Task: estimate the mBEEF result for a MgPtIn(110) slab [F-43m, #216] (6.7 Å film).
Answer: work function Φ 4.09 eV